| Crystal | Symmetry | System | Functional | Remark | Result | experiment |
|---|---|---|---|---|---|---|
| lutetium oxide LuO2 | Immm, no. 71 | - | SOGGA11-X | - | computed band-gap energy 7.32 eV | - |
| Al2Ge3Hf4Si | Cm, no. 8 | - | r2SCAN+SOC | - | volume 17.4 Å3/atom | - |
| lithium silver chloride Li4AgCl5 | R3m, no. 160 | +2% [1-100] uniaxial strain, lateral dimensions fixed | r2SCAN | - | mean nearest-neighbour (NN) spacing 2.389 Å; minimum first-shell distance around Cl 2.367 Å; maximum first-shell bond length around chlorine 2.602 Å | - |
| LaAuO2 | R-3m | - | HSE06 | without LO-TO splitting | top zone-centre optical mode 641 cm-1 | - |
| calcium silver oxide CaAgO2 | P4/mmm, no. 123 | lattice fixed to that of SrAgO2 | PBEsol | without LO-TO splitting | top zone-centre optical mode 572 cm-1 | - |
| Sr2NiAl2Ga | P-6m2 | - | BLYP | - | C33 53.38 GPa; C44 21.46 GPa; Poisson's ratio (Hill) 0.281; polycrystalline P-wave velocity 4.413 km s⁻¹; isotropic aggregate V_S 2.435 km s⁻¹; Debye temperature from elastic wave velocities 271.2 K | - |
| HgMn3S2Se2 | R3m, no. 160 | - | r2SCAN | not the ground state; without LO-TO splitting | top zone-centre optical mode 308 cm-1 | - |
| BrI2PZn3 | Pm, no. 6 | - | HSE06 | - | computed minimum vertical band gap 2.964 eV | - |
| Hf2TiZr6Ag3 intermetallic | Cmmm, no. 65 | +1.5% (001) biaxial strain | r2SCAN+SOC | - | near-Fermi-level density of states (DOS, window half-width ≈ 0.4 eV) 0.843 states/eV per atom | - |
| CaThI4Br2 | C2 | - | r2SCAN+D3(BJ) | - | volume 41.9 Å3/atom | - |
| Cd5SeTe4 | R3m | -2% biaxial strain in the (0001) plane | PET-OMat-S (machine-learned potential) | - | lowest zone-center optical phonon frequency (negative if imaginary) 20.33 cm-1 | - |
| CsHfLi2RbSe4 | P2, no. 3 | - | LDA | - | computed minimum vertical band gap 2.623 eV | - |
| iron platinum antimonide FePt2Sb | I4/mmm, no. 139 | - | SevenNet-l3i5 (machine-learned potential) | - | C44 40.71 GPa; Poisson's ratio (Hill) 0.416; polycrystalline P-wave velocity 3.760 km s⁻¹; isotropic aggregate V_S 1.426 km s⁻¹; Debye temperature from elastic wave velocities 190.8 K | - |
| indium gallium aluminum antimonide InGa2AlSb4 | Amm2, no. 38 | -3% (100) biaxial strain | PBEsol | - | lowest zone-center optical phonon frequency (negative if imaginary) 28.31 cm-1 | - |
| GeN8Sc6Zn | P-42m, no. 111 | - | PET-OMAD-S (machine-learned potential) | - | volume 13.5 Å3/atom | - |
| Ti2AgCu intermetallic | P4mm, no. 99 | - | PBEsol | - | near-Fermi-level density of states (DOS, window half-width ≈ 0.2 eV) 0.580 states/eV per atom; average band velocity magnitude at E_F 3.848 10⁵ m/s; Voigt–Reuss–Hill shear modulus 61.74 GPa; VRH Young's modulus 161.4 GPa; C11 188.0 GPa; C12 112.6 GPa | - |
| CaRh3Ga2 intermetallic | P6/mmm, no. 191 | - | PBEsol | - | incompressibility 143 GPa | - |
| ZnCN2 (zinc cyanamide) | I-4m2, no. 119 | - | AFQMC | - | crystal binding energy relative to isolated atoms 4.747 eV per atom | - |
| In4SbAs3 | Pm-3m | - | HSE06 | - | computed band-gap energy 0.00 eV | - |
| NbRuCo2 | P4/mmm | - | PBEsol | - | lowest zone-center optical phonon frequency (negative if imaginary) 162.8 cm-1 | - |
| GeIn2S | R-3m, no. 166 | - | PBEsol | - | volume 22.1 Å3/atom | - |
| Ca2PdAu | Fm-3m | -1% biaxial strain in the (110) plane | SOGGA | without LO-TO splitting | top zone-centre optical mode 225 cm-1 | - |
| wurtzite indium(III) phosphide | P6_3mc, no. 186 | +4.5% shear, axes [11-20] and [0001] | r2SCAN | - | lowest zone-center optical phonon frequency (negative if imaginary) 53.77 cm-1 | - |
| ScAuOSe | Cmme | - | HSE06 | - | computed band-gap energy 0.65 eV | - |
| SnTe2 (tin ditelluride) | Pnnm, no. 58 | - | HSE06 | - | computed band-gap energy 0.00 eV | - |
| niobium chromium carbide NbCr2C2 | R-3m, no. 166 | +1.5% strain applied along the [1-100] axis | r2SCAN | - | volume 10.6 Å3/atom | - |
| wurtzite InN | P63mc | +4.5% shear strain between [1-100] and [0001] | HSE06 | - | computed minimum vertical band gap 0.647 eV; E_strained − E_unstrained 5.484 meV per atom; σ_shear 2.634 GPa | unstrained InN (wurtzite, P63mc): band gap = 0.7 eV (298 K, approximate) |
| Ba2InO3F | P4/nmm | - | r2SCAN | - | lowest zone-center optical phonon frequency (negative if imaginary) 41.69 cm-1 | - |
| magnesium cadmium zinc telluride Mg2CdZnTe4 | P-4m2, no. 115 | +2% (110) biaxial strain | N12-SX | - | computed band-gap energy 2.30 eV | - |
| Ta2BeNb3 intermetallic | R-3m, no. 166 | - | PBEsol+SOC | - | near-Fermi-level density of states (DOS, window half-width ≈ 0.2 eV) 0.945 states/eV per atom | - |
| hafnium molybdenum nitride HfMo2N2 | Immm, no. 71 | - | PBEsol | - | lowest zone-center optical phonon frequency (negative if imaginary) -51.73 cm-1 | - |
| CaMgPb intermetallic | P4/nmm, no. 129 | external pressure of 2 GPa | r2SCAN+SOC | - | volume 26.8 Å3/atom | - |